First-principles data

compound  system  theory  remark  result
amorphous SiO2 with 4.1 OH per nm²  band of the Si-O stretch of O bonded to Hf and Si (mixed with the symmetric Hf-O stretch of O bonded to Hf and Si; motion of the slab's own bonds; the higher in wavenumber of 2 such; one mode per cell) at the reacting site before the step (O)2HfCl2* + H2O → (O)2HfCl(OH)* + HCl (earlier: HfCl4 binds at O-H and loses Cl as HCl, then the grafted group loses Cl as HCl to another O-H), 1.5 nm² cell  r2SCAN+rVV10  not checked against measurements; one small patch, and a learned potential made the glass  infrared intensity per cell for polarization perpendicular to the surface 380 km/mol
amorphous InGaZnO4 with 6.9 OH/nm²  band of the rock of CH3 bonded to Si (the highest in wavenumber of 3 such; 2 modes per cell) at the reacting site before the step O-H* + O-SiMe2(NMe2)* → (O)2SiMe2* + HNMe2 (earlier: SiMe2(NMe2)2 binds at O-H and loses NMe2 as HNMe2), slab model with a cell area of 1.2 nm²  DFT (PBEsol)  not checked against measurements; one small patch, and a learned potential made the glass; rough, from few k-points  total in-plane IR intensity per cell (both components added) 240 km/mol
Si(001)-2×1 with all other surface sites capped by H  band of the Ge-B stretch of BH2 bonded to Ge and Si (mixed with the bend of SiH bonded to B and two Si; skeletal bend at SiH bonded to B and two Si; the lower in wavenumber of 2 such; one mode per cell) at the reacting site after the step BH3(g) → BH2* + H* (at the two atoms of one dimer (bare Si and bare Ge)), slab model with a cell area of 2.4 nm²  r2SCAN+rVV10  not checked against measurements; other bonds also changed, which the equation doesn't show; the product may have lower forms  infrared intensity per cell for polarization perpendicular to the surface 0.8 km/mol
β-Si3N4(0001) with 6.0 NH2/nm² and 6.0 NH/nm²  band of the N-C stretch of CH3 bonded to N (mixed with the C-C stretch of CH3 bonded to C; the lower in wavenumber of 2 such; one mode per cell) at the reacting site before the step N-Hf(NH2)(NEtMe)2* + NH3 → N-Hf(NH2)2(NEtMe)* + HNEtMe (earlier: Hf(NEtMe)4 binds at N-H and loses NEtMe as HNEtMe, then NH3 replaces the grafted group's NEtMe with NH2, releasing HNEtMe), slab model with a cell area of 1.5 nm²  rev-vdW-DF2  not checked against measurements  infrared intensity per cell for polarization perpendicular to the surface 4.1 km/mol
hydroxylated monoclinic HfO2(001) slab carrying 7.6 bridging OH groups per square nanometer  band of the skeletal bend at Si bonded to three C and O (mixed with the rock of CH3 bonded to Si; one mode per cell) at the reacting site after the step O-H* + SiMe3(NMe2) → O-SiMe3* + HNMe2, slab model with a cell area of 1.1 nm²  DFT (PBEsol)  not checked against measurements; the product may have lower forms; less sure, as it couples to atoms that were held  infrared intensity per cell for polarization perpendicular to the surface 1.1 km/mol